Computed values

* interstitial O at the asymmetric 35.4° grain boundary (1 -4 1)/(-11 -4 5) (Σ27) in bcc Mo, site ranked 64 of 87 from the most stable by a learned potential, 0.79 solute atoms per nm²: LAK + Landauer transport (remark: the same calculation in r2SCAN missed its lab check on pure metals' clean boundaries; the solute changed the boundary's structure) solute contribution to the specific grain boundary resistance 0.154 fΩ m², RA 1.15 fΩ m², average electron reflection coefficient, incident from the (1 -4 1) grain 57.9 %, average electron reflection coefficient, incident from the (-11 -4 5) grain 57.1 %, Landauer conductance per unit area 0.4998 ×10¹⁵ S/m²
* C at the symmetric tilt GB in hcp Ru with boundary plane (11-22) and tilt axis [1-100], interstitial impurity, 1.06 impurity atoms per nm²: r2SCAN + Landauer transport (remark: this method missed its lab check on pure metals' clean boundaries; may not be converged) solute contribution to the specific grain boundary resistance 0.005 fΩ m², RA 0.397 fΩ m², electron reflection coefficient R (mean) 40.0 %, Landauer conductance per unit area 1.008 ×10¹⁵ S/m²
* Ni on the Ru site at the Σ3 (111)[1-10] symmetric tilt grain boundary of CsCl-type RuAl, areal solute density 6.49 atoms/nm²: LAK + Landauer transport (remark: the same calculation in r2SCAN missed its lab check on pure metals' clean boundaries; the solute hardly binds there; the solute's site lies off the boundary plane; may not be converged) solute contribution to the specific grain boundary resistance -0.59 fΩ m², RA 0.935 fΩ m², electron reflection coefficient R (mean) 56.5 %, Landauer conductance per unit area 0.6045 ×10¹⁵ S/m²
* asymmetric 52.2° Σ75 (3 -4 0)/(2 -11 10) grain boundary of CsCl-type NiAl with interstitial oxygen, site ranked 45 of 141 by stability with a machine-learned interatomic potential (1 = most stable), 0.81 solute atoms/nm²: PBEsol + Landauer transport (remark: the same calculation in r2SCAN missed its lab check on pure metals' clean boundaries; may not be converged) solute contribution to the specific grain boundary resistance 0.066 fΩ m², RA 0.755 fΩ m², average electron reflection coefficient, incident from the (3 -4 0) grain 43.6 %, average electron reflection coefficient, incident from the (2 -11 10) grain 44.0 %, Landauer conductance per unit area 0.5807 ×10¹⁵ S/m²
* H-decorated Σ3(112)/[1-10] STGB in fcc-Cu, interstitial impurity, 1.6 impurity atoms per nm²: r2SCAN + Landauer transport (remark: this method missed its lab check on pure metals' clean boundaries; may not be converged) solute contribution to the specific grain boundary resistance 0.043 fΩ m², RA 0.148 fΩ m², electron reflection coefficient R (mean) 14.3 %, Landauer conductance per unit area 0.9657 ×10¹⁵ S/m²
* Cl at the Σ5 (210)[001] symmetric tilt grain boundary in fcc Ir, substitutional at Ir site, 3.03 solute atoms/nm²: PBEsol + Landauer transport (remark: the same calculation in r2SCAN missed its lab check on pure metals' clean boundaries) solute contribution to the specific grain boundary resistance 0.126 fΩ m², RA 0.577 fΩ m², electron reflection coefficient R (mean) 54.3 %, Landauer conductance per unit area 0.9422 ×10¹⁵ S/m²
* Ru at the Σ11 (113)[1-10] STGB of Rh (fcc), substitutional at Rh site, 8.35 solute atoms/nm²: r2SCAN + Landauer transport (remark: this method missed its lab check on pure metals' clean boundaries; the solute hardly binds there; the solute's site lies off the boundary plane; may not be converged) solute contribution to the specific grain boundary resistance 0.088 fΩ m², RA 0.282 fΩ m², electron reflection coefficient R (mean) 39.9 %, Landauer conductance per unit area 1.417 ×10¹⁵ S/m²